{"formula": "orthorhombic Cu2CoS3", "sg": "Pmmn", "xc": "DFT-HSE06", "computed band-gap energy [eV]": 0.00}
{"formula": "orthorhombic InB4N5", "sg": "Imm2", "xc": "PET-MAD-S 1.6 (machine-learned potential)", "lowest optical phonon frequency at Γ (imaginary shown as negative) [cm-1]": 157.6}
{"formula": "BaSr3SeTe3", "sg": "Amm2", "case": "-1% biaxial strain in the (010) plane", "xc": "DFT-HSE06", "computed band-gap energy [eV]": 2.40}
{"formula": "orthorhombic GeZrF6", "sg": "Cmme", "xc": "DFT-PBEsol", "computed band-gap energy [eV]": 4.62}
{"formula": "orthorhombic Ir2Sn", "sg": "Pnma", "xc": "DFT-HSE06", "computed band-gap energy [eV]": 0.00}
{"formula": "orthorhombic Ce2N2Cl5", "sg": "Cmmm", "case": "under 3 GPa pressure", "xc": "DFT-r2SCAN", "a [Å]": 8.246, "cell parameter along the b axis [Å]": 13.47, "unit-cell parameter c [Å]": 3.986, "D_calc [g/cc]": 3.642, "average distance from each atom to its closest neighbor [Å]": 2.425, "shortest bond length from Ce to its first coordination sphere [Å]": 1.993}
{"formula": "monoclinic Au2AgSn6", "sg": "C2/m", "xc": "DFT (LDA)", "remark": "doubtful: it includes the strain energy of another functional's geometry", "formation energy [eV atom⁻¹]": -0.04}
{"formula": "rhombohedral La2FeTe", "sg": "R-3m", "case": "in the La2GaTe lattice", "xc": "DFT-PBEsol", "net magnetic moment μ [μB/atom]": 0.27}
{"formula": "TiCo2Al2", "sg": "R3m", "xc": "DFT-PBEsol", "a [Å]": 2.740, "unit-cell parameter c [Å]": 29.98, "D_calc [g/cc]": 5.614, "average distance from each atom to its closest neighbor [Å]": 2.465, "shortest bond length from Co to its first coordination sphere [Å]": 2.455, "maximum first-shell bond length around cobalt [Å]": 2.740}
{"formula": "orthorhombic Cu2TiSe2Te", "sg": "Imm2", "case": "ε_biax = -3% in the (001) plane", "xc": "r2SCANh", "computed smallest valence-to-conduction band gap at the same k-point [eV]": 1.178}
{"formula": "LaLuSc2Se6", "sg": "P3m1", "case": "-4.5% uniaxial strain along [1-100]", "xc": "DFT-r2SCAN", "remark": "doubtful", "me* [mₑ]": 0.79}
{"formula": "orthorhombic Co6Sn5Al", "sg": "Cmmm", "case": "+3.6% equibiaxial strain in (010), other strain components zero", "xc": "DFT-HSE06", "computed band-gap energy [eV]": 0.00}
{"formula": "monoclinic Sn4Si9C", "sg": "Cm", "xc": "DFT-r2SCAN", "a [Å]": 17.01, "cell parameter along the b axis [Å]": 3.911, "unit-cell parameter c [Å]": 9.812, "D_calc [g/cc]": 4.043, "average distance from each atom to its closest neighbor [Å]": 2.303, "lattice parameter β (conventional cell) [degrees]": 111.4}
{"formula": "triclinic CaLa3Pd2Si2", "sg": "P1", "xc": "DFT-r2SCAN", "computed band-gap energy [eV]": 0.00}
{"formula": "orthorhombic ordered Cd0.5Mg0.5Se", "sg": "Pmmn", "xc": "r2SCAN+rVV10", "computed smallest valence-to-conduction band gap at the same k-point [eV]": 1.332}
{"formula": "MoN", "sg": "P63/mmc", "observed": "MoN (phase not stated): formation enthalpy -17 kcal/mol", "xc": "SevenNet-0 (machine-learned potential)", "formation energy [eV atom⁻¹]": -0.44}